Calculations on neutral interstitial arsenic (As$_\text{i}$) in PtK$_2$As$_2$ (C2/c) (calculated in a cell of 30 atoms) with mBEEF yield a net μ$_{spin}$ per cell of 1 Bohr magnetons and a maximum local spin moment of 0.150 Bohr magnetons.
With MGGAC, we obtain for rhodium substituting for beryllium (Rh$_\text{Be}$) in bromellite (BeO) (site fraction 1/18) a net μ$_{spin}$ per cell of 2.999 Bohr magnetons and a maximum local spin moment of 2.242 Bohr magnetons.
With N12-SX, we obtain for arsenic substituting for niobium (As$_\text{Nb}$) in Nb$_2$Cu$_3$O$_8$ (P$\bar{1}$) (site fraction 1/4) (remark: not the ground state) a net μ$_{spin}$ per cell of 5.995 Bohr magnetons and a maximum local spin moment of 0.746 Bohr magnetons.
Calculations on Ta substituting for Cu in MgCu2SiS4 (Pmn21) (1 in 8) with OFR2 yield a net μ$_{spin}$ per cell of 2 Bohr magnetons and a maximum local spin moment of 0.895 Bohr magnetons.